DFT results

r2SCAN ΔSCF on r2SCAN+rVV10 geometries gives a surface Zn atom (bonded to 3 S, and to N of the adsorbate; 2.0 Å below the adsorbate-free surface's top heavy atom) beside reacted aniline (bonded to the surface, from which H2S came loose) on zinc-blende ZnS(110) with 1 H2S per top Zn (⅓ dissociated into SH and H) (surface coverage 0.82 nm⁻²) (remark: its lab check passed, but had no case like this; the surface is metastable, as it has a lower form; its calibration, in a metal, may not carry over; other products may be lower) an EB(Zn 2p3/2) (adsorbate-free surface E_vac = 0, calibrated to one experimental line) of 1026.76 eV.

HSE06 ΔSCF on r2SCAN+rVV10 geometries predicts that a surface Zn atom (bonded to O and 2 F, and to 2 F of the adsorbate; 2.7 Å below the adsorbate-free surface's top heavy atom) beside reacted NF3 (split into NO (with O from the slab, with no bond to the surface) and 3 × F (on Zn)) on fluorinated wurtzite ZnO(10-10), with 11.9 F per nm² (coverage 0.75 per nm²) (remark: its lab check passed, but had no case like this; the surface is metastable, as it has a lower form; its calibration, in a metal, may not carry over; other products may be lower) has an EB(Zn 2p3/2) (adsorbate-free surface E_vac = 0, calibrated to one experimental line) of 1029.07 eV.

r2SCAN ΔSCF on r2SCAN+rVV10 geometries predicts that a Zn atom (bonded to 2 C, and to O of the surface) of intact adsorbed ZnEt2 on OH-terminated MgO(111) with a bridging OH density of 13.1 nm⁻² (surface coverage 1.09 nm⁻²) (remark: its lab check passed, but had no case like this; its calibration, in a metal, may not carry over) has an EB(Zn 2p3/2) (adsorbate-free surface E_vac = 0, calibrated to one experimental line) of 1024.72 eV.

HSE06 ΔSCF on r2SCAN+rVV10 geometries predicts that a Zn atom (bonded to 2 O of the surface) of the adsorbed product of the step O-ZnCl* + H → O-Zn* + HCl (earlier: ZnCl2 binds at O-H and loses Cl as HCl) on α-cristobalite SiO2 (101) with silanol number αOH = 4.9 nm⁻² (single silanols) (surface coverage 0.61 nm⁻²) (remark: its lab check passed, but had no case like this; its calibration, in a metal, may not carry over; the product may have lower forms; about the mean of a spin-split line) has an EB(Zn 2p3/2) (adsorbate-free surface E_vac = 0, calibrated to one experimental line) of 1028.75 eV.